First-principles data

[PET-OMAD-S+D3(BJ) (machine-learned potential)] beta-silicon carbide: ΔE relative to P3m1 = -2.42 meV/atom
[GGA-PBEsol] mercury magnesium selenide (HgMgSe₂) (R3m): ΔE relative to P3m1 = 3.88 meV/atom
[PET-MAD-S 1.6 (machine-learned potential)] tin silicide (SnSi₂) (I4/mmm): ΔE relative to P3m1 = 435.2 meV/atom
[PBE+D3(BJ)] magnesium zinc oxide (Mg₃ZnO₄) (R3̄m): ΔE relative to P3m1 = -87.57 meV/atom
[DFT-LDA] indium gallium selenide (InGaSe₂) (I4cm) (remark: doubtful: it includes the strain energy of another functional's geometry): ΔE relative to P3m1 = 3.71 meV/atom
[GFN1-xTB (tight binding)] zinc-blende SiGe: ΔE relative to P3m1 = -1.41 meV/atom
[rev-vdW-DF2] intermetallic TiNb (Cmmm) (remark: doubtful: it includes the strain energy of another functional's geometry): ΔE relative to P3m1 = -127.4 meV/atom
[revPBE] Cd2 Se1 Te1 (R3m) (remark: doubtful: it includes the strain energy of another functional's geometry): ΔE relative to P3m1 = -2.66 meV/atom
[WC] 6H-germanium carbide (P6₃mc), started as P63mc (remark: doubtful: it includes the strain energy of another functional's geometry): ΔE relative to P3m1 = -0.57 meV/atom
[GGA-PBE] indium aluminum nitride (InAlN₂) (Pna2₁): ΔE relative to P3m1 = -109.8 meV/atom
[GGA-PBE] orthorhombic perovskite lanthanum scandate: ΔE relative to P3m1 = -196.8 meV/atom
[PET-OMat-S (machine-learned potential)] intermetallic RuNi (Pm3̄m): ΔE relative to P3m1 = 122.3 meV/atom
[MACE-MPA-0 (machine-learned potential)] cobalt zinc oxide (CoZnO₂) (R3̄m), started as C2/m: ΔE relative to P3m1 = 89.74 meV/atom
[GGA-PBEsol] cadmium mercury selenide (CdHgSe₂) (P4̄m2): ΔE relative to P3m1 = -2.09 meV/atom
[MACE-MPA-0 (machine-learned potential)] ReRu (R-3m): ΔE relative to P3m1 = 96.74 meV/atom
[r²SCAN] As1 In2 P1 (P4̄m2): ΔE relative to P3m1 = -6.33 meV/atom
[GGA-PBE] intermetallic AgSn (R3̄m) (remark: doubtful: it includes the strain energy of another functional's geometry): ΔE relative to P3m1 = -39.09 meV/atom
[GGA-PBE] zinc-blende ZnS (F4̄3m) (remark: doubtful: it includes the strain energy of another functional's geometry): ΔE relative to P3m1 = -1.12 meV/atom
[PET-OMat-S (machine-learned potential)] Si1 Sn1 (Fm3̄m): ΔE relative to P3m1 = 202.6 meV/atom
[PET-OMat-S+D3(BJ) (machine-learned potential)] S1 Se1 Zn2 (R3m): ΔE relative to P3m1 = -2.97 meV/atom
[GGA-PBEsol] zinc-blende SnGe: ΔE relative to P3m1 = -51.93 meV/atom